Computed values

crystal	system	theory	remark	log10 of the uptake rate on TiN(100) over that on SiO2 (150 °C)
bare TiN(100) surface versus an amorphous SiO2 surface with 4.1 OH per nm²	initial uptake of tricarbonyl(trimethylenemethane)ruthenium after the inhibitor pyridine (100 Pa; a layer with a one-molecule gap in each cell wherever it stays), at 10 Pa precursor	transition-state theory on optB88-vdW//r2SCAN+rVV10 (no better than guessing on published processes)	r2SCAN+rVV10 missed its lab check on sticking probabilities; first steps on ideal surfaces, not a film's selectivity; one patch of a glass that a learned potential made; the reference surface relaxed to a lower form; the slab has a lower form; this approach missed its lab check on selectivity; uptake on TiN(100) may be too low	-16.4